Relaxed structures from a DFT study of Mn substituting for Si at the coincidence interface of C54 TiSi2(001) with Ta-terminated WC-type TaN(0001)

They can include metastable forms and reference structures, such as a clean host or a free molecule. Learned potentials proposed many of the starting structures, and made any amorphous part.

A slab (MnN57Si83Ta76Ti42, net moment 4.5 μB), relaxed in r2SCAN with the first 59 atoms held:
259
Lattice="11.873 4.1324 0 2.3153 12.3972 0 0 0 34.83" pbc="T T F"
N 11.844 4.145 13.745
N 8.96 4.377 13.738
N 6.085 4.59 13.733
N 10.556 6.762 13.746
N 7.686 6.989 13.722
N 4.837 7.207 13.717
N 1.982 7.398 13.747
N 12.201 9.172 13.735
N 6.466 9.595 13.705
N 3.54 9.807 13.711
N 9.671 14.342 13.713
N 4.454 2.196 13.775
N 1.575 2.393 13.783
N 3.201 4.788 13.755
N 9.325 9.377 13.777
N 10.945 11.767 13.788
N 8.063 11.978 13.762
N 5.159 12.203 13.761
N 12.563 14.166 13.763
Ta 7.452 3.585 15.12
Ta 4.952 8.907 15.101
Ta 4.6 3.892 15.247
Ta 1.677 4.059 15.21
Ta 11.893 5.793 15.221
Ta 8.993 6.063 15.205
Ta 6.201 6.26 15.228
Ta 3.402 6.442 15.21
Ta 10.73 8.451 15.205
Ta 7.803 8.623 15.22
Ta 2.095 9.028 15.248
Ta 12.369 10.837 15.216
Ta 6.556 11.261 15.179
Ta 3.634 11.432 15.209
Ta 11.091 13.462 15.218
Ta 8.157 13.649 15.183
Ta 2.965 1.464 15.34
Ta 9.436 11.041 15.331
Ta 12.641 15.888 15.252
Si 10.111 5.504 17.448
Si 2.297 7.098 17.423
Si 11.968 9.564 17.449
Si 7.32 9.838 17.435
Si 5.025 10.939 17.399
Si 9.688 13.972 17.405
Si 5.088 2.686 17.46
Si 5.08 5.472 17.479
Si 7.348 7.04 17.46
Si 12.4 7.008 17.458
Ti 7.539 4.386 17.619
Ti 4.884 8.118 17.614
Si 2.646 9.87 17.597
Si 12.076 15.005 17.581
Ti 2.792 4.176 17.679
Ti 9.619 8.371 17.657
Ti 11.904 12.332 17.666
Ti 2.766 12.532 17.655
Ti 7.364 12.45 17.655
Si 2.771 1.491 17.88
Si 9.625 11.016 17.877
Ta 2.973 1.469 6.51
Ta 7.47 3.642 6.503
Ta 4.588 3.86 6.506
Ta 1.707 4.078 6.509
Ta 11.966 5.819 6.509
Ta 9.086 6.036 6.503
Ta 6.204 6.253 6.5
Ta 3.323 6.47 6.504
Ta 10.701 8.429 6.508
Ta 7.821 8.647 6.503
Ta 4.939 8.864 6.5
Ta 2.058 9.081 6.504
Ta 12.316 10.82 6.508
Ta 9.436 11.039 6.509
Ta 6.555 11.258 6.505
Ta 3.674 11.475 6.505
Ta 11.05 13.43 6.507
Ta 8.169 13.648 6.508
Ta 12.666 15.823 6.505
N 4.471 2.192 7.983
N 1.591 2.411 7.985
N 11.849 4.152 7.981
N 8.969 4.368 7.977
N 6.086 4.585 7.976
N 3.206 4.802 7.981
N 10.585 6.762 7.981
N 7.704 6.979 7.975
N 4.822 7.195 7.973
N 1.942 7.413 7.979
N 12.2 9.153 7.983
N 9.32 9.373 7.98
N 6.439 9.59 7.975
N 3.556 9.807 7.976
N 10.934 11.763 7.983
N 8.055 11.981 7.981
N 5.172 12.2 7.981
N 12.549 14.155 7.979
N 9.668 14.371 7.98
Ta 2.971 1.469 9.411
Ta 7.468 3.642 9.397
Ta 4.586 3.859 9.404
Ta 1.707 4.077 9.408
Ta 11.964 5.819 9.407
Ta 9.084 6.036 9.399
Ta 6.204 6.253 9.394
Ta 3.322 6.469 9.399
Ta 10.7 8.429 9.405
Ta 7.821 8.647 9.398
Ta 4.939 8.864 9.391
Ta 2.058 9.08 9.4
Ta 12.316 10.82 9.406
Ta 9.436 11.039 9.409
Ta 6.554 11.258 9.401
Ta 3.672 11.475 9.401
Ta 11.05 13.429 9.404
Ta 8.168 13.647 9.404
Ta 12.665 15.823 9.402
N 4.823 7.195 10.845
N 6.442 9.592 10.846
N 3.554 9.808 10.849
N 4.466 2.191 10.867
N 1.59 2.409 10.869
N 11.846 4.152 10.86
N 8.968 4.368 10.852
N 6.084 4.584 10.852
N 3.205 4.799 10.859
N 10.582 6.762 10.859
N 7.703 6.98 10.851
N 1.944 7.412 10.858
N 12.2 9.154 10.862
N 9.322 9.376 10.861
N 10.935 11.761 10.864
N 8.057 11.98 10.861
N 5.171 12.204 10.863
N 12.551 14.155 10.859
N 9.668 14.368 10.854
Ta 2.965 1.468 12.334
Ta 7.467 3.639 12.29
Ta 4.583 3.855 12.313
Ta 1.704 4.075 12.317
Ta 11.957 5.819 12.316
Ta 9.082 6.037 12.303
Ta 6.201 6.252 12.294
Ta 3.327 6.465 12.303
Ta 10.699 8.433 12.312
Ta 7.825 8.654 12.299
Ta 4.942 8.866 12.28
Ta 2.059 9.081 12.307
Ta 12.321 10.821 12.314
Ta 9.443 11.039 12.332
Ta 6.557 11.261 12.303
Ta 3.67 11.477 12.304
Ta 11.054 13.424 12.311
Ta 8.168 13.643 12.307
Ta 12.662 15.821 12.311
Ti 3.789 6.246 19.622
Ti 8.611 6.254 19.617
Si 8.683 3.511 19.705
Si 6.181 4.836 19.693
Si 10.968 4.835 19.721
Si 1.404 4.87 19.694
Si 10.997 7.621 19.677
Si 6.226 7.655 19.691
Si 3.726 8.988 19.705
Ti 6.155 10.381 19.698
Si 13.293 11.808 19.724
Ti 8.561 14.524 19.712
Ti 1.457 2.14 19.805
Si 3.915 3.474 19.788
Si 8.489 9.027 19.77
Ti 10.948 10.354 19.792
Si 3.854 11.781 19.795
Si 8.532 11.797 19.829
Si 6.19 13.11 19.837
Si 10.864 13.126 19.801
Ti 13.3 14.518 19.777
Si 3.791 4.874 21.847
Si 8.546 4.874 21.827
Ti 6.198 6.246 21.831
Si 3.838 7.624 21.825
Si 8.606 7.625 21.831
Si 6.126 8.972 21.845
Si 1.449 0.719 21.908
Ti 3.859 2.122 21.936
Si 1.501 3.54 21.901
Si 6.285 3.521 21.892
Ti 1.432 6.25 21.857
Ti 10.972 6.246 21.863
Si 10.899 8.953 21.887
Ti 3.784 10.364 21.88
Ti 8.542 10.378 21.909
Si 6.196 11.746 21.91
Si 10.947 11.776 21.882
Si 13.261 13.13 21.888
Si 8.514 13.159 21.908
Ti 10.914 14.547 21.883
Si 13.322 15.909 21.891
Si 4.966 6.921 23.948
Si 0.312 1.435 24.031
Si 2.592 2.796 24.021
Ti 4.998 4.176 24.004
Ti 9.767 4.193 23.989
Si 2.651 5.562 23.996
Si 7.408 5.557 23.984
Si 9.718 6.92 23.969
Ti 2.621 8.311 23.989
Ti 7.377 8.313 23.976
Ti 12.121 8.304 24.019
Si 5.028 9.705 23.971
Si 9.785 9.706 23.992
Si 2.574 11.073 24.025
Si 7.334 11.061 24.036
Si 12.091 11.054 23.984
Ti 9.746 12.441 23.988
Ti 4.988 12.455 24.027
Si 12.09 13.838 24.005
Si 7.377 2.753 24.074
Si 7.424 13.828 24.073
Si 4.973 5.593 26.108
Si 9.756 5.578 26.114
Si 2.57 6.922 26.126
Si 7.303 6.942 26.119
Ti 4.987 8.31 26.083
Ti 9.741 8.31 26.11
Si 2.662 9.689 26.137
Si 7.451 9.694 26.138
Si 12.12 9.729 26.133
Si 4.98 11.021 26.122
Si 9.739 11.103 26.139
Ti 12.152 12.437 26.118
Si 12.068 15.159 26.1
Si 2.664 1.464 26.157
Si 5.083 2.772 26.189
Ti 2.611 4.18 26.17
Ti 7.382 4.242 26.196
Si 12.064 6.933 26.159
Ti 2.59 12.445 26.228
Ti 7.289 12.415 26.22
Mn 9.739 13.833 26.356
Si 8.673 3.189 28.237
Si 1.293 4.889 28.24
Si 10.711 4.91 28.248
Si 5.975 5.004 28.242
Ti 8.447 6.154 28.233
Ti 6.299 10.429 28.237
Si 8.826 11.935 28.236
Ti 13.363 14.531 28.246
Ti 1.38 2.126 28.261
Si 3.913 3.476 28.268
Ti 3.756 6.294 28.276
Si 1.437 7.604 28.261
Si 10.853 7.57 28.303
Si 6.154 7.716 28.283
Si 8.554 8.82 28.319
Si 3.902 8.989 28.293
Ti 10.884 10.312 28.308
Si 3.98 11.606 28.278
Si 5.945 13.213 28.307
Ti 6.201 2.209 28.465
Si 11.104 13.011 28.458

A slab (MnN57Si83Ta76Ti42, net moment 0.1 μB), relaxed in r2SCAN with the first 59 atoms held:
259
Lattice="11.873 4.1324 0 2.3153 12.3972 0 0 0 34.83" pbc="T T F"
N 11.844 4.145 13.745
N 8.96 4.377 13.738
N 6.085 4.59 13.733
N 10.556 6.762 13.746
N 7.686 6.989 13.722
N 4.837 7.207 13.717
N 1.982 7.398 13.747
N 12.201 9.172 13.735
N 6.466 9.595 13.705
N 3.54 9.807 13.711
N 9.671 14.342 13.713
N 4.454 2.196 13.775
N 1.575 2.393 13.783
N 3.201 4.788 13.755
N 9.325 9.377 13.777
N 10.945 11.767 13.788
N 8.063 11.978 13.762
N 5.159 12.203 13.761
N 12.563 14.166 13.763
Ta 7.452 3.585 15.12
Ta 4.952 8.907 15.101
Ta 4.6 3.892 15.247
Ta 1.677 4.059 15.21
Ta 11.893 5.793 15.221
Ta 8.993 6.063 15.205
Ta 6.201 6.26 15.228
Ta 3.402 6.442 15.21
Ta 10.73 8.451 15.205
Ta 7.803 8.623 15.22
Ta 2.095 9.028 15.248
Ta 12.369 10.837 15.216
Ta 6.556 11.261 15.179
Ta 3.634 11.432 15.209
Ta 11.091 13.462 15.218
Ta 8.157 13.649 15.183
Ta 2.965 1.464 15.34
Ta 9.436 11.041 15.331
Ta 12.641 15.888 15.252
Si 10.111 5.504 17.448
Si 2.297 7.098 17.423
Si 11.968 9.564 17.449
Si 7.32 9.838 17.435
Si 5.025 10.939 17.399
Si 9.688 13.972 17.405
Si 5.088 2.686 17.46
Si 5.08 5.472 17.479
Si 7.348 7.04 17.46
Si 12.4 7.008 17.458
Ti 7.539 4.386 17.619
Ti 4.884 8.118 17.614
Si 2.646 9.87 17.597
Si 12.076 15.005 17.581
Ti 2.792 4.176 17.679
Ti 9.619 8.371 17.657
Ti 11.904 12.332 17.666
Ti 2.766 12.532 17.655
Ti 7.364 12.45 17.655
Si 2.771 1.491 17.88
Si 9.625 11.016 17.877
Ta 2.973 1.469 6.51
Ta 7.47 3.642 6.503
Ta 4.588 3.86 6.506
Ta 1.707 4.078 6.509
Ta 11.966 5.819 6.509
Ta 9.086 6.036 6.503
Ta 6.204 6.253 6.5
Ta 3.323 6.47 6.504
Ta 10.701 8.429 6.508
Ta 7.821 8.647 6.503
Ta 4.939 8.864 6.5
Ta 2.058 9.081 6.504
Ta 12.316 10.82 6.508
Ta 9.436 11.039 6.509
Ta 6.555 11.258 6.505
Ta 3.674 11.475 6.505
Ta 11.05 13.43 6.507
Ta 8.169 13.648 6.508
Ta 12.666 15.823 6.505
N 4.471 2.192 7.983
N 1.591 2.411 7.985
N 11.849 4.152 7.981
N 8.969 4.368 7.977
N 6.086 4.585 7.976
N 3.206 4.802 7.981
N 10.585 6.762 7.981
N 7.704 6.979 7.975
N 4.822 7.195 7.973
N 1.941 7.413 7.979
N 12.2 9.153 7.983
N 9.32 9.373 7.98
N 6.439 9.59 7.975
N 3.556 9.807 7.976
N 10.934 11.763 7.983
N 8.055 11.981 7.981
N 5.172 12.2 7.981
N 12.549 14.155 7.979
N 9.668 14.371 7.98
Ta 2.971 1.469 9.411
Ta 7.468 3.642 9.397
Ta 4.586 3.859 9.404
Ta 1.707 4.077 9.408
Ta 11.964 5.819 9.407
Ta 9.084 6.036 9.399
Ta 6.204 6.253 9.394
Ta 3.322 6.469 9.399
Ta 10.7 8.429 9.405
Ta 7.821 8.647 9.398
Ta 4.939 8.864 9.391
Ta 2.058 9.08 9.4
Ta 12.316 10.82 9.406
Ta 9.436 11.039 9.409
Ta 6.554 11.258 9.401
Ta 3.672 11.475 9.401
Ta 11.05 13.429 9.404
Ta 8.168 13.647 9.404
Ta 12.665 15.823 9.402
N 4.823 7.195 10.845
N 6.442 9.592 10.846
N 3.554 9.808 10.849
N 4.466 2.191 10.867
N 1.59 2.409 10.869
N 11.846 4.152 10.86
N 8.968 4.368 10.852
N 6.084 4.584 10.852
N 3.205 4.799 10.859
N 10.582 6.762 10.859
N 7.703 6.98 10.851
N 1.944 7.413 10.858
N 12.2 9.154 10.862
N 9.322 9.376 10.861
N 10.935 11.761 10.864
N 8.057 11.98 10.861
N 5.171 12.204 10.863
N 12.551 14.155 10.859
N 9.668 14.368 10.854
Ta 2.965 1.468 12.334
Ta 7.467 3.639 12.29
Ta 4.583 3.855 12.313
Ta 1.704 4.075 12.317
Ta 11.957 5.819 12.316
Ta 9.081 6.037 12.303
Ta 6.2 6.252 12.294
Ta 3.327 6.465 12.303
Ta 10.699 8.433 12.312
Ta 7.825 8.654 12.299
Ta 4.942 8.866 12.28
Ta 2.059 9.081 12.307
Ta 12.321 10.821 12.314
Ta 9.443 11.039 12.332
Ta 6.557 11.261 12.303
Ta 3.67 11.477 12.304
Ta 11.054 13.424 12.311
Ta 8.168 13.643 12.307
Ta 12.662 15.821 12.311
Ti 3.79 6.248 19.62
Ti 8.615 6.257 19.618
Si 8.687 3.515 19.708
Si 6.184 4.848 19.689
Si 10.971 4.84 19.721
Si 1.401 4.874 19.7
Si 11 7.632 19.689
Si 6.226 7.653 19.693
Si 3.725 8.986 19.705
Ti 6.153 10.378 19.695
Si 13.291 11.799 19.725
Ti 8.564 14.523 19.71
Ti 1.46 2.145 19.806
Si 3.917 3.479 19.78
Si 8.487 9.026 19.768
Ti 10.944 10.35 19.8
Si 3.854 11.781 19.79
Si 8.53 11.793 19.827
Si 6.193 13.105 19.833
Si 10.864 13.12 19.805
Ti 13.3 14.517 19.777
Si 3.784 4.881 21.843
Si 8.549 4.88 21.834
Ti 6.202 6.246 21.84
Si 3.843 7.625 21.828
Si 8.613 7.628 21.837
Si 6.133 8.97 21.843
Si 1.453 0.723 21.901
Ti 3.85 2.13 21.915
Si 1.498 3.546 21.908
Si 6.275 3.53 21.866
Ti 10.973 6.249 21.866
Ti 1.426 6.252 21.875
Si 10.88 8.964 21.925
Ti 3.791 10.364 21.874
Ti 8.551 10.368 21.906
Si 6.202 11.737 21.903
Si 10.945 11.77 21.893
Si 13.268 13.12 21.883
Si 8.516 13.154 21.896
Ti 10.917 14.543 21.885
Si 13.325 15.909 21.887
Si 0.316 1.435 24.015
Si 2.609 2.803 24.026
Si 7.379 2.804 24.029
Ti 5.018 4.192 23.988
Ti 9.776 4.196 23.988
Si 2.664 5.566 24.005
Si 7.429 5.573 24.005
Si 4.962 6.92 23.953
Si 9.732 6.942 23.983
Ti 2.625 8.308 23.995
Ti 7.369 8.303 23.976
Ti 12.14 8.316 24.039
Si 5.027 9.704 23.965
Si 2.582 11.073 24.013
Si 7.399 11.074 24.031
Si 12.056 11.057 24.027
Ti 5.001 12.458 24.013
Ti 9.732 12.468 23.989
Si 12.142 13.841 23.983
Si 7.398 13.854 24.005
Si 9.771 9.746 24.08
Si 5.05 2.793 26.126
Si 5.013 5.595 26.103
Si 9.783 5.567 26.114
Si 2.565 6.921 26.139
Si 7.318 6.961 26.142
Ti 5.007 8.316 26.086
Si 2.699 9.699 26.133
Si 7.418 9.738 26.094
Si 5.008 11.035 26.112
Ti 7.355 12.489 26.143
Ti 12.188 12.495 26.13
Si 12.114 15.185 26.106
Si 2.72 1.433 26.155
Ti 2.64 4.183 26.191
Ti 7.411 4.19 26.213
Si 12.143 6.927 26.157
Ti 9.746 8.247 26.19
Si 12.036 9.76 26.18
Ti 2.622 12.451 26.197
Si 9.786 13.757 26.171
Mn 9.731 11.054 26.336
Si 4.006 3.432 28.245
Si 1.311 4.912 28.242
Si 6.043 5.028 28.243
Ti 8.551 6.31 28.212
Si 8.561 9.344 28.2
Si 3.956 11.679 28.23
Ti 13.37 14.522 28.233
Ti 1.5 2.078 28.259
Si 8.787 3.38 28.257
Si 10.783 4.935 28.266
Ti 3.757 6.211 28.26
Si 11.107 7.524 28.3
Si 1.497 7.682 28.284
Si 6.126 7.652 28.3
Si 3.83 8.901 28.279
Ti 6.185 10.346 28.287
Si 10.868 12.986 28.293
Si 6.148 13.124 28.296
Ti 8.615 14.571 28.273
Ti 10.996 10.357 28.503
Si 8.438 11.903 28.457

A slab (MnN57Si83Ta76Ti42, net moment 3.6 μB), relaxed in r2SCAN with the first 59 atoms held:
259
Lattice="11.873 4.1324 0 2.3153 12.3972 0 0 0 34.83" pbc="T T F"
N 11.844 4.145 13.745
N 8.96 4.377 13.738
N 6.085 4.59 13.733
N 10.556 6.762 13.746
N 7.686 6.989 13.722
N 4.837 7.207 13.717
N 1.982 7.398 13.747
N 12.201 9.172 13.735
N 6.466 9.595 13.705
N 3.54 9.807 13.711
N 9.671 14.342 13.713
N 4.454 2.196 13.775
N 1.575 2.393 13.783
N 3.201 4.788 13.755
N 9.325 9.377 13.777
N 10.945 11.767 13.788
N 8.063 11.978 13.762
N 5.159 12.203 13.761
N 12.563 14.166 13.763
Ta 7.452 3.585 15.12
Ta 4.952 8.907 15.101
Ta 4.6 3.892 15.247
Ta 1.677 4.059 15.21
Ta 11.893 5.793 15.221
Ta 8.993 6.063 15.205
Ta 6.201 6.26 15.228
Ta 3.402 6.442 15.21
Ta 10.73 8.451 15.205
Ta 7.803 8.623 15.22
Ta 2.095 9.028 15.248
Ta 12.369 10.837 15.216
Ta 6.556 11.261 15.179
Ta 3.634 11.432 15.209
Ta 11.091 13.462 15.218
Ta 8.157 13.649 15.183
Ta 2.965 1.464 15.34
Ta 9.436 11.041 15.331
Ta 12.641 15.888 15.252
Si 10.111 5.504 17.448
Si 2.297 7.098 17.423
Si 11.968 9.564 17.449
Si 7.32 9.838 17.435
Si 5.025 10.939 17.399
Si 9.688 13.972 17.405
Si 5.088 2.686 17.46
Si 5.08 5.472 17.479
Si 7.348 7.04 17.46
Si 12.4 7.008 17.458
Ti 7.539 4.386 17.619
Ti 4.884 8.118 17.614
Si 2.646 9.87 17.597
Si 12.076 15.005 17.581
Ti 2.792 4.176 17.679
Ti 9.619 8.371 17.657
Ti 11.904 12.332 17.666
Ti 2.766 12.532 17.655
Ti 7.364 12.45 17.655
Si 2.771 1.491 17.88
Si 9.625 11.016 17.877
Ta 2.973 1.469 6.51
Ta 7.47 3.642 6.503
Ta 4.588 3.86 6.506
Ta 1.707 4.078 6.509
Ta 11.966 5.819 6.509
Ta 9.086 6.036 6.503
Ta 6.204 6.253 6.5
Ta 3.323 6.47 6.504
Ta 10.701 8.429 6.508
Ta 7.821 8.647 6.503
Ta 4.939 8.864 6.5
Ta 2.058 9.081 6.504
Ta 12.316 10.82 6.508
Ta 9.436 11.039 6.509
Ta 6.555 11.258 6.505
Ta 3.674 11.475 6.505
Ta 11.05 13.43 6.507
Ta 8.169 13.648 6.508
Ta 12.666 15.823 6.505
N 4.471 2.192 7.983
N 1.591 2.411 7.985
N 11.849 4.152 7.981
N 8.969 4.368 7.977
N 6.086 4.585 7.976
N 3.206 4.802 7.981
N 10.585 6.762 7.981
N 7.704 6.979 7.975
N 4.822 7.195 7.973
N 1.941 7.413 7.979
N 12.2 9.153 7.983
N 9.32 9.373 7.98
N 6.439 9.59 7.975
N 3.556 9.807 7.976
N 10.934 11.763 7.983
N 8.055 11.981 7.981
N 5.172 12.2 7.981
N 12.549 14.155 7.979
N 9.668 14.371 7.98
Ta 2.971 1.469 9.411
Ta 7.468 3.642 9.397
Ta 4.586 3.859 9.404
Ta 1.707 4.077 9.408
Ta 11.964 5.819 9.407
Ta 9.084 6.036 9.399
Ta 6.204 6.253 9.394
Ta 3.322 6.469 9.399
Ta 10.7 8.429 9.405
Ta 7.821 8.647 9.398
Ta 4.939 8.864 9.391
Ta 2.058 9.08 9.4
Ta 12.316 10.82 9.406
Ta 9.436 11.039 9.409
Ta 6.554 11.258 9.401
Ta 3.672 11.475 9.401
Ta 11.05 13.429 9.404
Ta 8.168 13.647 9.404
Ta 12.665 15.823 9.402
N 4.823 7.195 10.845
N 6.442 9.592 10.846
N 3.554 9.808 10.849
N 4.466 2.191 10.867
N 1.59 2.409 10.869
N 11.846 4.152 10.86
N 8.968 4.368 10.852
N 6.084 4.584 10.852
N 3.205 4.799 10.859
N 10.582 6.762 10.859
N 7.703 6.98 10.851
N 1.944 7.413 10.858
N 12.2 9.154 10.862
N 9.322 9.376 10.861
N 10.935 11.761 10.864
N 8.057 11.98 10.861
N 5.171 12.204 10.863
N 12.551 14.155 10.859
N 9.668 14.368 10.854
Ta 2.965 1.468 12.334
Ta 7.467 3.639 12.29
Ta 4.583 3.855 12.313
Ta 1.704 4.075 12.317
Ta 11.957 5.819 12.316
Ta 9.082 6.037 12.303
Ta 6.2 6.252 12.294
Ta 3.327 6.465 12.303
Ta 10.699 8.433 12.312
Ta 7.825 8.654 12.299
Ta 4.942 8.866 12.28
Ta 2.059 9.081 12.307
Ta 12.321 10.821 12.314
Ta 9.443 11.039 12.332
Ta 6.557 11.261 12.303
Ta 3.67 11.477 12.304
Ta 11.054 13.424 12.311
Ta 8.168 13.643 12.307
Ta 12.662 15.821 12.311
Ti 3.792 6.249 19.621
Ti 8.614 6.255 19.618
Si 8.684 3.51 19.708
Si 6.186 4.847 19.684
Si 10.968 4.83 19.724
Si 1.406 4.874 19.694
Si 10.998 7.623 19.673
Si 6.227 7.66 19.694
Si 3.726 8.99 19.711
Ti 6.154 10.379 19.7
Si 13.296 11.805 19.725
Ti 8.562 14.519 19.709
Ti 1.457 2.139 19.804
Si 3.914 3.476 19.78
Si 8.491 9.03 19.769
Ti 10.947 10.357 19.794
Si 3.852 11.777 19.798
Si 8.532 11.795 19.828
Si 6.189 13.103 19.834
Si 10.862 13.124 19.803
Ti 13.298 14.517 19.781
Si 3.787 4.881 21.838
Si 8.553 4.876 21.829
Ti 6.2 6.246 21.831
Si 3.844 7.627 21.831
Si 8.605 7.629 21.829
Si 1.45 0.719 21.909
Ti 3.855 2.125 21.918
Si 1.503 3.543 21.893
Si 6.271 3.527 21.853
Ti 10.975 6.248 21.856
Ti 1.43 6.253 21.865
Si 6.123 8.974 21.855
Si 10.9 8.955 21.879
Ti 3.788 10.365 21.892
Ti 8.538 10.379 21.907
Si 6.194 11.745 21.912
Si 10.948 11.775 21.892
Si 13.268 13.122 21.893
Si 8.515 13.153 21.905
Ti 10.927 14.538 21.889
Si 13.333 15.905 21.903
Si 0.301 1.436 24.028
Si 2.596 2.801 24.009
Si 7.366 2.803 23.988
Ti 5.016 4.179 23.973
Ti 9.767 4.184 23.997
Si 2.665 5.568 23.994
Si 7.421 5.58 23.98
Si 4.974 6.925 23.959
Si 9.728 6.923 23.959
Ti 2.637 8.313 24.003
Ti 7.38 8.315 23.984
Ti 12.127 8.316 24.004
Si 5.028 9.71 23.996
Si 9.793 9.705 23.977
Si 7.332 11.062 24.04
Si 12.101 11.078 24.009
Ti 4.976 12.444 24.032
Ti 9.739 12.453 24.008
Si 7.38 13.819 24.028
Si 12.151 13.833 24.014
Si 2.573 11.046 24.057
Si 2.665 1.468 26.137
Si 4.998 2.799 26.118
Ti 7.404 4.185 26.144
Si 5.037 5.582 26.089
Si 9.754 5.6 26.109
Si 2.621 6.933 26.148
Si 12.078 6.953 26.145
Ti 5.013 8.305 26.105
Ti 9.747 8.312 26.089
Si 7.431 9.687 26.143
Si 12.139 9.715 26.116
Si 9.745 11.038 26.113
Si 9.752 13.845 26.119
Si 12.104 15.199 26.133
Ti 2.63 4.178 26.165
Si 7.306 6.948 26.153
Si 2.694 9.65 26.203
Si 4.985 11.029 26.179
Ti 12.127 12.447 26.194
Ti 2.606 12.469 26.23
Ti 7.359 12.455 26.21
Ti 1.39 2.135 28.236
Si 3.943 3.403 28.244
Si 1.328 4.948 28.226
Si 6.106 4.916 28.193
Si 10.774 5.002 28.235
Si 8.751 11.713 28.228
Si 10.798 13.218 28.237
Ti 8.529 14.509 28.237
Si 8.703 3.468 28.257
Ti 3.82 6.14 28.26
Ti 8.507 6.263 28.26
Si 1.73 7.721 28.29
Si 6.144 7.709 28.328
Si 10.916 7.707 28.281
Si 8.598 8.941 28.265
Ti 10.982 10.425 28.257
Ti 6.342 10.469 28.282
Si 3.936 11.549 28.333
Si 5.924 13.192 28.276
Ti 13.31 14.544 28.253
Mn 3.917 9.005 28.501
